| formula | space group | theory | remark | result |
|---|---|---|---|---|
| cubic GaRuCoCr | F-43m | DFT-r2SCAN | - | reflectance (450 nm) 54 %; reflectance (550 nm) 59 %; reflectance (633 nm) 56 %; reflectance (650 nm) 56 % |
| tetragonal GaPt3Ac2Si4 | P-4m2 | DFT-r2SCAN | - | nearest neighbours (Pt–Si) 2.48 Å; nearest neighbours (Ga–Si) 2.58 Å; nearest neighbours (Ac–Si) 3.32 Å |
| cubic HgSe (mercury selenide) | Pm-3n | r2SCAN+rVV10 | - | mean Bader charge (Hg) 0.44 e; mean Bader charge (Se) -0.44 e |
| Ta6RhAu | Pm-3 | DFT-r2SCAN | - | interband ε2 (3 eV) 17; interband ε2 (5 eV) 9.9 |
| orthorhombic Zn5PtSc6 | Cmmm | DFT-r2SCAN | - | elastic constant (C11) 172 GPa; elastic constant (C12) 27.9 GPa; elastic constant (C13) 71.9 GPa; elastic constant (C22) 175 GPa; elastic constant (C23) 69.8 GPa; elastic constant (C33) 134 GPa |
| monoclinic Ga2PtSr2 | C2/m | DFT-r2SCAN | - | elastic constant (C44) 25.3 GPa; elastic constant (C55) 23.7 GPa; elastic constant (C66) 19.4 GPa; elastic constant (C15) -6.4 GPa; elastic constant (C25) -5.9 GPa; elastic constant (C35) -10.2 GPa |
| tetragonal Ga3AuRh4 | P4/mmm | DFT-r2SCAN | - | volume 14.2 Å³/atom |
| rhombohedral IrLa8As3Te4 | R-3m | r2SCAN+rVV10 | metallic, and in good metals electrons carry most of the heat | bulk over shear modulus 1.84; longitudinal sound speed 3.94 km/s; transverse sound speed 2.21 km/s; mean sound speed 2.46 km/s; Debye temperature 232 K; minimum lattice thermal conductivity 0.47 W/(m K) |